DFT results

Task: estimate the LDA result for Ag8Pb in I4/mmm (cell parameters taken from Ag8Ga).
Answer: electronic density of states near the Fermi level (within about 0.2 eV) 0.227 states/eV per atom

Q: What does r2SCAN give for CuSn3 in Pm-3m (remark: doubtful)?
A: The electronic density of states near the Fermi level (within about 0.2 eV) is 0.328 states/eV per atom and the average v_F is 9.786 10⁵ m/s.

Task: estimate the HSE12 result for CaLaNi2Si4 in Amm2.
Answer: electronic density of states near the Fermi level (within about 0.2 eV) 0.288 states/eV per atom

Q: What does r2SCAN give for 4H-metallic silver (uniaxial strain ∥ [0001]: -3%)?
A: The electronic density of states near the Fermi level (within about 0.2 eV) is 0.266 states/eV per atom and the average v_F is 14.21 10⁵ m/s.

Task: estimate the r2SCAN result for Hg3S4Sn in Pm-3m.
Answer: electronic density of states near the Fermi level (within about 0.2 eV) 0.172 states/eV per atom, arithmetic mean of the Voigt and Reuss shear moduli 26.31 GPa, Young's modulus E in the Hill approximation 70.54 GPa, elastic tensor component C11 110.7 GPa, elastic tensor component C12 55.17 GPa and elastic tensor component C44 25.38 GPa

Task: estimate the WC result for Ag2GdIn in Fm-3m (sheared by +6.75% between the [110] and [001] axes).
Answer: electronic density of states near the Fermi level (within about 0.2 eV) 0.433 states/eV per atom, average v_F 5.939 10⁵ m/s, spin polarisation near the Fermi level -23.79 % and largest on-site spin moment 6.995 Bohr magnetons

Q: What does PBEsol give for Cu2Ir3Zn3 in Immm (cell parameters taken from Ni3Cu2Zn3)?
A: The electronic density of states near the Fermi level (within about 0.2 eV) is 0.690 states/eV per atom.

Q: What does revTPSS give for PbSe4SnZn2 in Pmmm (cell parameters taken from PbZn2SnS4)?
A: The electronic density of states near the Fermi level (within about 0.2 eV) is 0.205 states/eV per atom.

Q: What does LDA give for TiS2 (titanium disulphide) in R-3m?
A: The electronic density of states near the Fermi level (within about 0.2 eV) is 0.165 states/eV per atom and the average v_F is 2.910 10⁵ m/s.

Q: What does MS-B86bl give for MoNb7 in P4/mmm (biaxially strained by -1.5% in the (110) plane)?
A: The electronic density of states near the Fermi level (within about 0.2 eV) is 1.258 states/eV per atom.

Task: estimate the r2SCAN result for CoFe6 in R-3m.
Answer: electronic density of states near the Fermi level (within about 0.2 eV) 1.606 states/eV per atom

Task: estimate the HISS result for Co2PdPt in P4/nmm.
Answer: electronic density of states near the Fermi level (within about 0.2 eV) 0.285 states/eV per atom, spin polarisation near the Fermi level -29.51 % and largest on-site spin moment 2.435 Bohr magnetons

Q: What does WC give for Li8Si in I4/mmm?
A: The electronic density of states near the Fermi level (within about 0.2 eV) is 0.318 states/eV per atom.

Q: What does MS0 give for IrRu7 in Fm-3m?
A: The electronic density of states near the Fermi level (within about 0.2 eV) is 0.903 states/eV per atom.

Task: estimate the LDA result for Co4Ga in I4/m (biaxially strained by -1.2% in the (001) plane).
Answer: electronic density of states near the Fermi level (within about 0.2 eV) 1.382 states/eV per atom, spin polarisation near the Fermi level -54.83 %, largest on-site spin moment 1.199 Bohr magnetons, magnetocrystalline anisotropy per atom (positive favours an easy axis over an easy plane) 0.085 meV per atom, magnetocrystalline anisotropy constant K (K > 0 for an easy axis) 1.317 MJ/m³ and orbital moment of the most magnetic element 0.058 Bohr magnetons

Q: What does PBEsol give for La2Pd2Ag in Cmmm?
A: The electronic density of states near the Fermi level (within about 0.2 eV) is 0.691 states/eV per atom.